Relaxed structures from a DFT study of the aqueous cleavage of the Si-Ge bond of Si(GeH3)3-GeH3 (a cluster model of SiGe) by OH⁻ with N(CH3)4⁺; 3 further explicit waters, its parts already together

They can include metastable forms and fragments. Learned potentials proposed many of the starting structures.

The reactants' complex (4 C, 4 Ge, 31 H, 1 N, 4 O and 1 Si atoms, singlet), relaxed in B3LYP-D4 in a continuum of water:
45
pbc="F F F"
Ge -0.985 3.362 0.719
Si -0.509 1.874 2.529
Ge -0.258 3.15 4.536
Ge -2.351 0.375 2.821
Ge 1.544 0.71 2.133
O 3.326 -1.448 -1.085
C -2.272 -2.407 -0.821
N -0.82 -2.04 -0.872
C -0.145 -2.82 -1.96
C -0.176 -2.36 0.444
C -0.686 -0.573 -1.151
O 0.592 -0.399 -4.718
O 2.57 0.06 -3.083
O 1.714 2.179 -1.802
H -1.335 2.58 -0.563
H -2.187 4.266 1.071
H 0.224 4.272 0.417
H 0.904 4.158 4.404
H -1.547 3.941 4.848
H 0.042 2.233 5.741
H -3.489 1.082 3.59
H -2.918 -0.1 1.469
H -1.928 -0.87 3.63
H 1.603 -0.608 2.933
H 1.724 0.376 0.641
H 2.736 1.591 2.567
H 3.035 -0.861 -1.863
H -2.748 -1.829 -0.021
H -2.725 -2.164 -1.79
H -2.353 -3.481 -0.619
H 0.912 -2.533 -1.988
H -0.247 -3.888 -1.734
H -0.631 -2.581 -2.912
H 0.886 -2.101 0.382
H -0.3 -3.432 0.64
H -0.665 -1.768 1.225
H 0.378 -0.32 -1.188
H -1.163 -0.357 -2.113
H -1.179 -0.019 -0.345
H 1.371 -0.208 -4.091
H 0.223 0.471 -4.927
H 3.357 0.311 -3.587
H 2.903 -1.048 -0.31
H 1.516 1.868 -0.907
H 2.059 1.358 -2.29

The products' complex (4 C, 4 Ge, 31 H, 1 N, 4 O and 1 Si atoms, singlet), relaxed in B3LYP-D4 in a continuum of water:
45
pbc="F F F"
Ge 3.41 -1.627 -1.392
Si 2.012 -0.967 0.458
Ge 3.489 -0.708 2.343
Ge 0.665 -2.913 0.922
Ge -1.323 0.418 3.585
O 1.187 0.37 0.117
C -1.298 -0.735 -2.145
N -2.327 -0.017 -1.324
C -1.953 1.43 -1.202
C -3.666 -0.135 -1.985
C -2.388 -0.629 0.043
O 1.526 1.517 -2.217
O 1.231 2.57 1.51
O 1.013 3.957 -0.923
H 4.281 -2.869 -1.078
H 4.385 -0.5 -1.82
H 2.58 -1.981 -2.652
H 4.492 0.454 2.134
H 2.743 -0.408 3.666
H 4.335 -1.982 2.592
H -0.176 -3.365 -0.297
H 1.568 -4.115 1.299
H -0.328 -2.724 2.093
H -1.591 1.591 2.625
H -1.413 0.922 5.038
H -2.38 -0.676 3.359
H 0.077 -0.152 3.324
H -1.59 -1.788 -2.224
H -0.331 -0.641 -1.641
H -1.261 -0.27 -3.138
H -2.718 1.936 -0.603
H -0.977 1.494 -0.711
H -1.904 1.863 -2.208
H -3.925 -1.198 -2.062
H -3.603 0.316 -2.983
H -4.405 0.395 -1.373
H -3.149 -0.101 0.627
H -1.405 -0.52 0.512
H -2.647 -1.689 -0.059
H 2.463 1.409 -2.435
H 1.409 1.04 -1.334
H 1.206 1.685 1.02
H 0.418 2.587 2.037
H 1.059 3.583 -0.013
H 1.206 3.174 -1.486

An intermediate (4 C, 4 Ge, 31 H, 1 N, 4 O and 1 Si atoms, singlet), relaxed in B3LYP-D4 in a continuum of water:
45
pbc="F F F"
Ge -1.932 3.636 1.705
Si -0.812 2.049 0.299
Ge 1.54 2.509 0.435
Ge -1.585 2.346 -1.95
Ge -2.57 -1.557 -1.175
O -1.139 0.51 0.876
C 1.187 -0.737 -2.384
N 1.832 -1.835 -1.592
C 3.309 -1.832 -1.845
C 1.571 -1.611 -0.133
C 1.254 -3.155 -2.006
O -3.055 0.32 2.995
O 0.542 -0.423 2.872
O -1.024 0.412 4.966
H -1.507 3.479 3.181
H -1.578 5.073 1.262
H -3.466 3.481 1.632
H 2.363 1.838 -0.683
H 2.118 2.039 1.789
H 1.767 4.034 0.335
H -1.327 3.817 -2.349
H -0.856 1.449 -2.968
H -3.101 2.085 -2.07
H -2.318 -3.133 -1.104
H -2.392 -1.448 -2.756
H -4.164 -1.662 -1.207
H -1.548 -0.164 0.22
H 1.619 0.219 -2.069
H 0.111 -0.749 -2.18
H 1.379 -0.916 -3.448
H 3.711 -0.859 -1.541
H 3.764 -2.636 -1.254
H 3.479 -2 -2.915
H 0.487 -1.608 0.027
H 1.997 -0.643 0.152
H 2.042 -2.421 0.436
H 1.448 -3.299 -3.076
H 0.176 -3.139 -1.812
H 1.738 -3.945 -1.42
H -2.443 0.356 3.762
H -2.453 0.373 2.226
H 1.34 0.114 2.751
H -0.045 -0.157 2.125
H -1.071 -0.305 5.615
H -0.386 0.095 4.279

The reactants' complex (4 C, 4 Ge, 31 H, 1 N, 4 O and 1 Si atoms, singlet), relaxed in B3LYP-D4 in a continuum of water:
45
pbc="F F F"
Ge -0.986 3.373 0.725
Si -0.497 1.876 2.523
Ge -0.236 3.143 4.535
Ge -2.333 0.371 2.818
Ge 1.553 0.712 2.114
O 3.33 -1.43 -1.089
C -2.287 -2.371 -0.86
N -0.835 -2.003 -0.918
C -0.168 -2.771 -2.019
C -0.181 -2.339 0.389
C -0.703 -0.533 -1.179
O 0.676 -0.349 -4.732
O 2.624 0.131 -3.06
O 1.728 2.236 -1.789
H -1.337 2.598 -0.561
H -2.193 4.267 1.088
H 0.216 4.292 0.426
H 0.925 4.153 4.4
H -1.524 3.931 4.858
H 0.072 2.22 5.734
H -3.471 1.072 3.593
H -2.903 -0.102 1.467
H -1.904 -0.875 3.622
H 1.614 -0.609 2.909
H 1.727 0.381 0.62
H 2.749 1.589 2.544
H 3.061 -0.821 -1.859
H -2.757 -1.801 -0.05
H -2.747 -2.119 -1.822
H -2.367 -3.448 -0.668
H 0.887 -2.481 -2.055
H -0.266 -3.842 -1.803
H -0.665 -2.525 -2.965
H 0.88 -2.078 0.323
H -0.303 -3.413 0.573
H -0.665 -1.758 1.182
H 0.361 -0.28 -1.229
H -1.196 -0.303 -2.131
H -1.185 0.011 -0.359
H 1.435 -0.172 -4.077
H -0.07 -0.62 -4.178
H 3.416 0.384 -3.556
H 2.914 -1.034 -0.31
H 1.517 1.918 -0.899
H 2.09 1.419 -2.275

An intermediate (4 C, 4 Ge, 31 H, 1 N, 4 O and 1 Si atoms, singlet), relaxed in B3LYP-D4 in a continuum of water:
45
pbc="F F F"
Ge 0.237 -2.056 -0.35
Si 1.79 -0.757 0.915
Ge 3.579 -1.974 1.929
Ge 3.425 -1.187 -1.483
Ge 2.308 1.52 0.407
O 0.717 -0.552 2.33
C -0.777 1.461 -2.686
N -1.9 1.882 -1.787
C -2.671 2.991 -2.437
C -2.811 0.716 -1.543
C -1.341 2.358 -0.481
O -2.675 -2.356 3.368
O 0.067 -3.04 3.369
O -1.944 0.114 2.23
H -1.182 -2.125 0.272
H 0.07 -1.553 -1.798
H 0.755 -3.511 -0.438
H 4.953 -1.308 1.678
H 3.669 -3.416 1.374
H 3.429 -2.107 3.472
H 3.725 -2.661 -1.997
H 2.884 -0.581 -2.848
H 4.908 -0.622 -1.557
H 1.591 2.528 1.347
H 3.828 1.761 0.575
H 1.945 1.925 -1.037
H 1.097 -0.04 3.063
H -0.127 2.327 -2.857
H -0.219 0.657 -2.195
H -1.204 1.109 -3.633
H -1.992 3.836 -2.602
H -3.49 3.283 -1.77
H -3.067 2.626 -3.392
H -2.231 -0.084 -1.07
H -3.213 0.379 -2.506
H -3.622 1.042 -0.881
H -2.172 2.679 0.158
H -0.658 3.192 -0.676
H -0.804 1.526 -0.013
H -2.532 -1.471 2.964
H -1.764 -2.722 3.406
H 0.285 -3.656 2.654
H 0.322 -2.153 3.018
H -0.976 -0.091 2.211
H -2.212 0.111 1.299
